Within GGA-PBEsol, one adsorbed Rh atom at an A-type step (square microfacet) of Rh(111) with an alternating Rh–Sb step edge (remark: the same calculation in r2SCAN+rVV10 missed its lab check on metal adatoms; the adatom is metastable, as it's lower once it enters or rearranges the surface; the added element's arrangement is assumed) is found to have an E_ads at the step foot (vs. free atom, negative = bound) of -6.039 eV. a single Cu adatom at an Mn-substituted B-type step of Cu(111), with every second edge atom replaced by Mn was studied in GGA-PBEsol (remark: the same calculation in r2SCAN+rVV10 missed its lab check on metal adatoms; the added element's arrangement is assumed), where its E_ads at the step foot (vs. free atom, negative = bound) equals -3.781 eV. Within r²SCAN+rVV10, a lone Ti adatom at a step of Mo(110) whose edge runs along a close-packed row (remark: this method missed its lab check on metal adatoms; the slab's magnetism may be an artefact) is found to have an E_ads at the step foot (vs. free atom, negative = bound) of -5.506 eV. Within RPBE, an adsorbed Ru monomer at a type-B step (triangular microfacet) on Pt(111) (remark: the same calculation in r2SCAN+rVV10 missed its lab check on metal adatoms; the program warned about an electronic state) is found to have an E_ads at the step foot (vs. free atom, negative = bound) of -4.621 eV. one Mo adatom at the A step of Ir(111), the step with a square microfacet was studied in RPBE (remark: the same calculation in r2SCAN+rVV10 missed its lab check on metal adatoms), where its E_ads at the step foot (vs. free atom, negative = bound) equals -6.001 eV. Within RPBE, a single Cu adatom at a close-packed step of Al(100) (remark: the same calculation in r2SCAN+rVV10 missed its lab check on metal adatoms) is found to have an E_ads at the step foot (vs. free atom, negative = bound) of -3.161 eV. Within r²SCAN+rVV10, an adsorbed Mo monomer at a type-B step (triangular microfacet) on Ru(0001) (remark: this method missed its lab check on metal adatoms; the slab's magnetism may be an artefact) is found to have an E_ads at the step foot (vs. free atom, negative = bound) of -5.469 eV. Within GGA-PBEsol, a lone Ir adatom at a step of Ta(110) whose edge runs along a close-packed row (remark: the same calculation in r2SCAN+rVV10 missed its lab check on metal adatoms) is found to have an E_ads at the step foot (vs. free atom, negative = bound) of -9.522 eV. an adsorbed Mo monomer at a type-B step (triangular microfacet) on Au(111) was studied in r²SCAN+rVV10 (remark: this method missed its lab check on metal adatoms; the adatom is metastable, as it's lower once it enters or rearranges the surface), where its E_ads at the step foot (vs. free atom, negative = bound) equals -3.439 eV.